First-principles data

DFT-PBEsol predicts that the point defect Ba$_{Y}$ in beta-Y$_{2}$Si$_{2}$O$_{7}$ (C2/m) (1/6 substitution) has a substitution energy E$_{sub}$ of 4.5 eV.